{"compound": "Cs2Rb5O2Br3", "space_group": "I4/mmm, tetragonal", "method": "r2SCAN+rVV10 shifted to the HSE06 gap", "index of refraction at 589 nm for light polarized perpendicular to the c-axis": 1.69, "n (E ∥ c, λ = 589 nm)": 1.83}